amorphous In-Zn oxide (In:Zn = 1:1), In atom (neighbours O at 2.08, 2.18, 2.22 and 2.24 Å; H at 1.80 Å; nearest metal Zn at 3.00 Å; 1.8 Å from the defect) at an O vacancy holding two H (charge 0; as two H on metals; the missing O was bonded to 2 In and 1 Zn; nearest metals Zn at 1.9 Å, In at 2.0 Å, In at 2.1 Å, In at 3.1 Å and In at 3.4 Å) by r2SCAN ΔSCF (remark: not checked against measurements; a learned potential made the glass; includes a lasting rearrangement of the glass) => core-level In 3d binding-energy shift (relative to its element's mean in the defect-free film) 0.18 eV
Ge + Y system (two neutral atoms in free space), lowest-energy state found, with respect to the isolated atoms by scalar-relativistic PBE0 (remark: not checked against measurements) => interaction energy (0.7 Å apart) 605.4 eV, interaction energy (0.8 Å apart) 361.9 eV, interaction energy (0.9 Å apart) 228.6 eV, interaction energy (1 Å apart) 149.1 eV, interaction energy (1.1 Å apart) 98.49 eV, interaction energy (1.2 Å apart) 65.22 eV
the gas-phase dissociative ionization e⁻ + AlFBr2 → AlFBr⁺ + Br + 2 e⁻ by ωB97M-V//ωB97X-D3(BJ) (remark: not checked against measurements) => thermochemical threshold energy at 0 K 12.17 eV
CH2CHCHNC adsorbed on Ni-terminated δ-Ni2Si(100) (axes b < a < c) by r2SCAN+rVV10//rev-vdW-DF2 (remark: the same calculation in rev-vdW-DF2 missed its lab check) => formation energy (against CH4(g), NH3(g) and H2(g)) 5.39 eV
Rh2Al9 (space group P21/c) by RPBE//rev-vdW-DF2 => formation energy -0.49 eV per atom
Y + Tl system (two neutral atoms in free space), lowest state found, a positive value means Tl is the positive end of the dipole by scalar-relativistic r2SCAN => dipole moment (0.35 Å apart) -1.06 D, dipole moment (0.4 Å apart) -4.50 D, dipole moment (0.45 Å apart) -1.21 D, dipole moment (0.5 Å apart) -1.84 D, dipole moment (0.6 Å apart) -4.98 D, dipole moment (0.7 Å apart) -5.77 D
AlCl3(a) → AlCl2(a) + Cl(a) on RhAl(110)-Al/Rh by harmonic transition-state theory on RPBE//rev-vdW-DF2 (remark: it probably has a faster way to split) => log10 of the forward rate constant in s⁻¹ (200 °C) 12.2, log10 of the forward rate constant in s⁻¹ (300 °C) 12.3, log10 of the forward rate constant in s⁻¹ (400 °C) 12.3, log10 of the backward rate constant in s⁻¹ (300 °C, per site at unit coverages) 10.7, log10 of the reaction probability per collision from the gas (300 °C) 0.0
surface reaction SiCl3OCH(CH3)2_ads → SiCl2OCH(CH3)2_ads + Cl_ads on C54-type TiSi2(131) terminated by both Si and Ti atoms (axis convention a < b < c) by harmonic transition-state theory on optB88-vdW//rev-vdW-DF2 (remark: the same calculation in rev-vdW-DF2 missed its lab check on barriers) => log10 of the forward rate constant in s⁻¹ (200 °C) 11.4, log10 of the forward rate constant in s⁻¹ (300 °C) 11.6, log10 of the forward rate constant in s⁻¹ (400 °C) 11.8, log10 of the backward rate constant in s⁻¹ (300 °C, per site at unit coverages) -9.8, log10 of the reaction probability per collision from the gas (300 °C) 0.0
the reaction 3 Ir(CH2CHCH2)(CO)3(g) + 5 SiH4(g) → Ir3Si5(s) + 3 CH3CHCH2(g) + 9 CO(g) + 17/2 H2(g) by ωB97M(2) with measured sublimation enthalpies and rev-vdW-DF2's formation energy of the solid (remark: the same calculation in ωB97M-V missed its lab check) => reaction enthalpy at 298 K -1.56 eV
tantalum mononitride (TaN) (space group P-6m2, No. 187), free-standing [2-1-10] nanowire (d = 0.75 nm), 12 atoms per unit cell, composition Ta6N6 by RPBE on rescaled r2SCAN geometries (remark: not checked against measurements) => excess energy over the bulk crystal (0 K) 1.044 eV/atom, excess energy per nominal surface area (0 K) 2.86 J/m²
a free-standing (111) film of 5 cation layers cut from monoclinic (P21/c) Hf0.5Zr0.5O2, Hf and Zr in alternate planes, with 1 HCl taken up on each face per 49 Å² cell by one-shot HSE06 on r2SCAN+rVV10 orbitals and geometries (remark: not checked against measurements; sensitive to the arrangement of H; the k-mesh can miss a band edge) => ionisation energy (face with the higher vacuum level) 8.47 eV, ionisation energy (face with the lower vacuum level) 8.44 eV, electron affinity (face with the higher vacuum level) 3.21 eV, electron affinity (face with the lower vacuum level) 3.19 eV, theoretical band gap (counting any surface states) 5.25 eV
α-quartz silicon dioxide, Be replacing Si (Be(Si)), charge -1, spin 1/2, about C1 symmetry, nucleus: Si with 4 O at 1.61 to 1.62 Å, 4.25 Å from the atom with the most spin by DD-PBE0 on HSE06 geometries (remark: the isotropic part lacks core polarization) => isotropic ²⁹Si hyperfine coupling a -1.55 MHz, axial ²⁹Si hyperfine coupling b (A∥ = a + 2b) -0.34 MHz